DFT results

compound, symmetry, case, theory, remark, isotropic ²⁷Al hyperfine coupling a [MHz], axial ²⁷Al hyperfine coupling b (A∥ = a + 2b) [MHz]
α-aluminium oxide, #167, "C substitutional on Al (C_Al), charge 0, spin 1/2, about C3 symmetry, nucleus: Al with 6 O at 1.86 to 1.96 Å, 5.72 Å from the atom with the most spin, mean of 3 alike", PBEsol on HSE06 geometries, the isotropic part lacks core polarization, 3.43, 0.25
aluminium nitride, -, "As substitutional on N (As_N), charge +1, spin 1/2, about C3v symmetry, nucleus: Al with 4 N at 1.88 to 1.90 Å, 3.61 Å from the atom with the most spin, mean of 6 alike", r²SCAN on HSE06 geometries, the isotropic part lacks core polarization, -2.22, 0.28